- KBeTiTe3 [P2_1/m]: r2SCAN+rVV10 avg. Bader vol. (K) 21.9 Å³, avg. Bader vol. (Be) 3.0 Å³, avg. Bader vol. (Ti) 12.0 Å³, avg. Bader vol. (Te) 44.1 Å³
- Na2Co(SO4)2·4H2O [P2_1/c]: r2SCAN+U avg. Bader vol. (Na) 8.7 Å³, avg. Bader vol. (Co) 9.4 Å³, avg. Bader vol. (H) 1.7 Å³, avg. Bader vol. (S) 3.6 Å³, avg. Bader vol. (O) 16.5 Å³
- V5Mn6Al [Immm]: r²SCAN avg. Bader vol. (V) 11.7 Å³, avg. Bader vol. (Mn) 15.1 Å³, avg. Bader vol. (Al) 11.2 Å³
- CuSb2 [P-3m1]: r2SCAN+rVV10 avg. Bader vol. (Cu) 14.7 Å³, avg. Bader vol. (Sb) 26.4 Å³
- CeCdSn2 [P4/mmm]: r²SCAN avg. Bader vol. (Ce) 22.1 Å³, avg. Bader vol. (Cd) 23.5 Å³, avg. Bader vol. (Sn) 28.9 Å³
- MnZn6 [R-3m]: r²SCAN avg. Bader vol. (Mn) 12.6 Å³, avg. Bader vol. (Zn) 15.2 Å³
- C18H15F4IrNO [P-1]: r2SCAN+rVV10 avg. Bader vol. (N) 22.7 Å³, avg. Bader vol. (H) 6.4 Å³, avg. Bader vol. (Ir) 17.4 Å³, avg. Bader vol. (C) 8.9 Å³, avg. Bader vol. (O) 17.6 Å³, avg. Bader vol. (F) 15.2 Å³
- Fr2LiAl3F12 [R-3m]: r²SCAN avg. Bader vol. (Fr) 37.1 Å³, avg. Bader vol. (Li) 3.1 Å³, avg. Bader vol. (Al) 3.0 Å³, avg. Bader vol. (F) 13.6 Å³
- Na3UF7 [Cm]: r2SCAN+U avg. Bader vol. (Na) 8.6 Å³, avg. Bader vol. (U) 16.9 Å³, avg. Bader vol. (F) 16.8 Å³
- LaYCo4B4 [P4/mmm]: r²SCAN avg. Bader vol. (La) 20.4 Å³, avg. Bader vol. (Y) 13.9 Å³, avg. Bader vol. (Co) 11.4 Å³, avg. Bader vol. (B) 11.2 Å³
- Np2AmO6 [P-3m1]: r2SCAN+U avg. Bader vol. (Np) 15.4 Å³, avg. Bader vol. (Am) 15.4 Å³, avg. Bader vol. (O) 12.2 Å³
- SrAlO(BO3) [Pccn]: r²SCAN avg. Bader vol. (Sr) 17.7 Å³, avg. Bader vol. (Al) 3.6 Å³, avg. Bader vol. (B) 1.5 Å³, avg. Bader vol. (O) 17.0 Å³
- La4O4BrCl3 [P4mm]: r²SCAN avg. Bader vol. (La) 19.2 Å³, avg. Bader vol. (O) 12.9 Å³, avg. Bader vol. (Br) 31.7 Å³, avg. Bader vol. (Cl) 27.3 Å³
- Ti2NbZnN [P4/mmm]: r²SCAN avg. Bader vol. (Ti) 11.5 Å³, avg. Bader vol. (Nb) 16.9 Å³, avg. Bader vol. (Zn) 19.8 Å³, avg. Bader vol. (N) 10.7 Å³
- Na4Ni3MnO8 [C2/m]: r2SCAN+U avg. Bader vol. (Na) 7.4 Å³, avg. Bader vol. (Ni) 8.2 Å³, avg. Bader vol. (Mn) 6.8 Å³, avg. Bader vol. (O) 12.2 Å³
- NbV6Ru5 [Cmmm]: r²SCAN avg. Bader vol. (Nb) 15.0 Å³, avg. Bader vol. (V) 9.7 Å³, avg. Bader vol. (Ru) 18.1 Å³
- Y6In5Sn [Immm]: r²SCAN avg. Bader vol. (Y) 18.6 Å³, avg. Bader vol. (In) 34.1 Å³, avg. Bader vol. (Sn) 36.8 Å³
- Ba3Cr2SbO9 [Ama2]: r2SCAN+U avg. Bader vol. (Ba) 21.4 Å³, avg. Bader vol. (Cr) 7.3 Å³, avg. Bader vol. (Sb) 8.6 Å³, avg. Bader vol. (O) 12.5 Å³
- Fr4PoS [P4/mmm]: r2SCAN+rVV10 avg. Bader vol. (Fr) 46.9 Å³, avg. Bader vol. (Po) 67.3 Å³, avg. Bader vol. (S) 45.6 Å³
- CeAc3O6 [R-3]: r2SCAN+U avg. Bader vol. (Ce) 18.6 Å³, avg. Bader vol. (Ac) 24.0 Å³, avg. Bader vol. (O) 18.1 Å³
- YZrCo8B2 [Cmmm]: r²SCAN avg. Bader vol. (Y) 13.9 Å³, avg. Bader vol. (Zr) 13.5 Å³, avg. Bader vol. (Co) 12.5 Å³, avg. Bader vol. (B) 8.2 Å³
- C5H11N3S [P2_1/c]: r2SCAN+rVV10 avg. Bader vol. (C) 8.8 Å³, avg. Bader vol. (H) 5.8 Å³, avg. Bader vol. (N) 13.2 Å³, avg. Bader vol. (S) 31.0 Å³
- InTeSe [P2_1/c]: r2SCAN+rVV10 avg. Bader vol. (In) 21.5 Å³, avg. Bader vol. (Te) 41.5 Å³, avg. Bader vol. (Se) 28.9 Å³
- Mg4Pd15Bi [P4/mmm]: r²SCAN avg. Bader vol. (Mg) 5.4 Å³, avg. Bader vol. (Pd) 18.1 Å³, avg. Bader vol. (Bi) 18.1 Å³
- TaCu3Zn2 [P4/mmm]: r²SCAN avg. Bader vol. (Ta) 15.2 Å³, avg. Bader vol. (Cu) 13.2 Å³, avg. Bader vol. (Zn) 12.3 Å³
- CaHfCu2 [P4/mmm]: r²SCAN avg. Bader vol. (Ca) 14.8 Å³, avg. Bader vol. (Hf) 15.5 Å³, avg. Bader vol. (Cu) 23.2 Å³
- Ba5Rh2Au2 [Cmce]: r²SCAN avg. Bader vol. (Ba) 29.1 Å³, avg. Bader vol. (Rh) 33.6 Å³, avg. Bader vol. (Au) 41.5 Å³
- Ba2Sb2Se5 [P21]: r2SCAN+rVV10 avg. Bader vol. (Ba) 28.3 Å³, avg. Bader vol. (Sb) 24.5 Å³, avg. Bader vol. (Se) 35.3 Å³
- RbLuMnSe3 [Cmcm]: r2SCAN+rVV10 avg. Bader vol. (Rb) 28.0 Å³, avg. Bader vol. (Lu) 14.5 Å³, avg. Bader vol. (Mn) 13.9 Å³, avg. Bader vol. (Se) 36.5 Å³
- VRu2Rh5 [Fmm2]: r²SCAN avg. Bader vol. (V) 9.1 Å³, avg. Bader vol. (Ru) 13.8 Å³, avg. Bader vol. (Rh) 14.3 Å³
- Sc3AuC [Pm-3m]: r²SCAN avg. Bader vol. (Sc) 11.3 Å³, avg. Bader vol. (Au) 38.4 Å³, avg. Bader vol. (C) 17.0 Å³
- BaCuS2 [P4/nmm]: r²SCAN avg. Bader vol. (Ba) 25.7 Å³, avg. Bader vol. (Cu) 11.8 Å³, avg. Bader vol. (S) 26.6 Å³